F-terminated Si(100)-(2×1) (one F per dimer atom), one impact of a neutral 35 eV Ar atom, normal incidence, aimed 0.1 Å from the highest atom (F), path passing 0.11 Å from F 1.5 Å above the top and 0.60 Å from Si at the top, slab at 0 K; r2SCAN molecular dynamics (remark: not checked against measurements; one trajectory, not a mean); kinetic energy of the reflected argon atom 0.39 eV; reflected Ar energy as a percentage of its incident energy 1.1 %; angle of reflection θ_r of Ar relative to the normal 29 °; lab-frame scattering angle of reflected Ar w.r.t. its incident direction 151 °